{"compound": "GaAl3P3As", "space_group": "R3m", "method": "MACE-MPA-0 (machine-learned potential)", "bulk modulus [GPa]": 90}
{"compound": "Ti4CuAl", "space_group": "No. 123", "method": "EAM (force field)", "bulk modulus [GPa]": 79}
{"compound": "Sr3MoSe6", "space_group": "No. 14", "method": "PET-MAD-S 1.6 (machine-learned potential)", "bulk modulus [GPa]": 41}
{"compound": "HfPo", "space_group": "P63/mmc", "method": "WC", "bulk modulus [GPa]": 89}
{"compound": "Hf2LiNi3Al2", "space_group": "No. 156", "method": "MACE-MPA-0 (machine-learned potential)", "bulk modulus [GPa]": 123}
{"compound": "NiPd3Au3Al", "space_group": "C222", "method": "SevenNet-0 (machine-learned potential)", "remark": "doubtful: it relaxed to a cell whose proportions differ from the given one's by over 8%", "bulk modulus [GPa]": 154}
{"compound": "LiFeC2O6", "space_group": "No. 148", "method": "PBEsol", "remark": "not the ground state", "bulk modulus [GPa]": 73}
{"compound": "HfPtO4", "space_group": "No. 65", "system": "Cmmm symmetry prior to relaxation", "method": "SevenNet-0+D3(BJ) (machine-learned potential)", "bulk modulus [GPa]": 214}
{"compound": "Be4FeGe", "space_group": "No. 216", "method": "PBEsol", "bulk modulus [GPa]": 155}
{"compound": "SrTlO6I", "space_group": "No. 149", "method": "MACE-MPA-0 (machine-learned potential)", "bulk modulus [GPa]": 69}
{"compound": "SrNbNO2", "space_group": "P4mm", "method": "PET-MAD-S 1.6 (machine-learned potential)", "bulk modulus [GPa]": 105}
{"compound": "MoIr3Mn2", "space_group": "No. 12", "method": "MACE-MPA-0 (machine-learned potential)", "remark": "not the ground state", "bulk modulus [GPa]": 203}
{"compound": "CsK2AsO4", "space_group": "I-42m", "method": "MACE-MPA-0 (machine-learned potential)", "bulk modulus [GPa]": 31}
{"compound": "HfPdCu", "space_group": "No. 107", "method": "PET-OMat-S (machine-learned potential)", "bulk modulus [GPa]": 148}
{"compound": "Ta3Ni", "space_group": "No. 223", "system": "fixed Ta3Pd cell", "method": "r²SCAN", "bulk modulus [GPa]": 167}
{"compound": "Sc4PtNi2Ga", "space_group": "No. 166", "method": "r²SCAN", "bulk modulus [GPa]": 116}
{"compound": "Fe5Cd", "space_group": "No. 65", "method": "MACE-MPA-0 (machine-learned potential)", "bulk modulus [GPa]": 147}
{"compound": "Y2Zr2Rh3", "space_group": "No. 166", "method": "MACE-MPA-0 (machine-learned potential)", "bulk modulus [GPa]": 96}
{"compound": "Hf3Nb3Pt2", "space_group": "No. 25", "system": "fixed Ta3Nb3Pt2 cell", "method": "r²SCAN", "bulk modulus [GPa]": 236}
{"compound": "YAlSi2", "space_group": "No. 164", "method": "LDA", "bulk modulus [GPa]": 92}
{"compound": "Hg2ZnSe2Te", "space_group": "I-4m2", "method": "Stillinger-Weber (force field)", "bulk modulus [GPa]": 51}
{"compound": "ZnIn2GeAs4", "space_group": "No. 121", "method": "SG4", "bulk modulus [GPa]": 61}
{"compound": "NiAg4", "space_group": "No. 139", "method": "EAM (force field)", "bulk modulus [GPa]": 109}
{"compound": "Mn2CoPt2Ni", "space_group": "No. 99", "method": "PBEsol", "remark": "not the ground state", "bulk modulus [GPa]": 195}
{"compound": "Cd2Hg2Te3S", "space_group": "No. 1", "method": "PET-OMAD-S (machine-learned potential)", "bulk modulus [GPa]": 44}
{"compound": "Co4Fe3Pd", "space_group": "P-6m2", "method": "MACE-MPA-0 (machine-learned potential)", "bulk modulus [GPa]": 150}
{"compound": "Nb4Ag3", "space_group": "P6/mmm", "system": "on the lattice of Nb4Cu3", "method": "PBEsol", "bulk modulus [GPa]": 328}
{"compound": "CoCu7", "space_group": "P2/m", "method": "EAM (force field)", "bulk modulus [GPa]": 135}
{"compound": "Bi5SbS4Te5", "space_group": "P3m1", "method": "PET-OMat-S+D3(BJ) (machine-learned potential)", "bulk modulus [GPa]": 39}
{"compound": "MgY2Te4", "space_group": "No. 166", "method": "rev-vdW-DF2", "bulk modulus [GPa]": 30}
{"compound": "CuCo4", "space_group": "No. 87", "method": "PET-OMat-S (machine-learned potential)", "bulk modulus [GPa]": 179}
{"compound": "ordered ScP0.5Sb0.5", "space_group": "No. 194", "system": "fixed Sc2PBi cell", "method": "PET-OMat-S (machine-learned potential)", "bulk modulus [GPa]": 68}